{"formula": "Cs₂UO₂Cl₄", "sg": "C2/m", "case": "at 300 K", "xc": "r²SCAN+rVV10", "lattice thermal conductivity (κl) along [100] [W m⁻¹ K⁻¹]": 0.56, "κ_lat (b axis) [W m⁻¹ K⁻¹]": 0.60, "κL along c [W m⁻¹ K⁻¹]": 0.55}
{"formula": "Nd₂AlO₃N", "sg": "I4mm", "xc": "DFT-r2SCAN", "remark": "signs depend on the cell's orientation", "d31 (SHG) [pm/V]": 8.02, "d33 (SHG) [pm/V]": -5.62}